First-principles data

Crystal & Space group & Case & Theory & Theoretical VBM–CBM gap [eV] \\
\hline
LaPt$_{3}$Al$_{2}$ & P6/mmm & shear strain of +4.5% between the [0001] and [11-20] directions & HSE12s & 0.00 \\
K$_{2}$FBr & R-3m & - & DFT (LDA) & 3.64 \\
HfSnK2Te4 & P2/m, monoclinic & - & DFT-PBEsol & 0.00 \\
Ta$_{8}$MnMo & P-1 & - & DFT (LDA) & 0.00 \\